Simulation summary

a (010)-oriented Ni$_3$AgSn$_2$Sb surface (Cm) (10.3 Å slab) was studied in GAM, where its work function Φ equals 4.33 eV.

Within r²SCAN, the (110) surface of Y4IrAg3 (P4/mmm) (12.4 Å film) is found to have a work function Φ of 3.37 eV.

Within HSE, a (110) film of CoPt5 (about 8 Å thick ({100} on the underlying cubic axes), with Ni for the outermost Co) is found to have a work function Φ of 5.41 eV.

Within r²SCAN+rVV10, a (001)-oriented CoNi$_2$Al$_2$ surface (I4/mmm) (21.5 Å slab) is found to have a work function Φ of 4.84 eV.